DFT results

| compound | case | theory | remark | result |
|---|---|---|---|---|
| silicon–lanthanum neutral-atom pair in isolation | lowest-energy spin-unrestricted solution found | scalar-relativistic LDA | unlike r2SCAN's | net number of unpaired spins (0.3 Å apart) 5; net number of unpaired spins (0.45 Å apart) 1; net number of unpaired spins (0.7 Å apart) 1; net number of unpaired spins (0.8 Å apart) 1 |
| arsenic–cadmium neutral-atom pair in isolation | lowest-energy spin-unrestricted solution found | scalar-relativistic LDA | unlike r2SCAN's | net number of unpaired spins (0.35 Å apart) 3; net number of unpaired spins (2.4 Å apart) 1 |
| iron–gallium neutral-atom pair in isolation | lowest-energy spin-unrestricted solution found | scalar-relativistic LDA | unlike r2SCAN's | net number of unpaired spins (1.2 Å apart) 1 |
| arsenic–krypton neutral-atom pair in isolation | lowest-energy spin-unrestricted solution found | scalar-relativistic ωB97M-V | unlike r2SCAN's | net number of unpaired spins (0.5 Å apart) 1 |
| neon–copper neutral-atom pair in isolation | lowest-energy spin-unrestricted solution found | scalar-relativistic r²SCAN | - | net number of unpaired spins (1.6 Å apart) 1; net number of unpaired spins (1.8 Å apart) 1; net number of unpaired spins (2 Å apart) 1; net number of unpaired spins (2.2 Å apart) 1; net number of unpaired spins (2.4 Å apart) 1; net number of unpaired spins (2.6 Å apart) 1 |
| scandium–rubidium neutral-atom pair in isolation | lowest-energy spin-unrestricted solution found | scalar-relativistic LDA | unlike r2SCAN's | net number of unpaired spins (0.9 Å apart) 2; net number of unpaired spins (1.1 Å apart) 4; net number of unpaired spins (1.2 Å apart) 2 |
| krypton–hafnium neutral-atom pair in isolation | lowest-energy spin-unrestricted solution found | scalar-relativistic MP2 | unlike r2SCAN's | net number of unpaired spins (1.1 Å apart) 0.00; net number of unpaired spins (1.2 Å apart) 2; net number of unpaired spins (1.3 Å apart) 2; net number of unpaired spins (1.4 Å apart) 2; net number of unpaired spins (1.5 Å apart) 2; net number of unpaired spins (1.6 Å apart) 2 |
| cobalt–niobium neutral-atom pair in isolation | lowest-energy spin-unrestricted solution found | scalar-relativistic Hartree-Fock | unlike r2SCAN's | net number of unpaired spins (0.5 Å apart) 2 |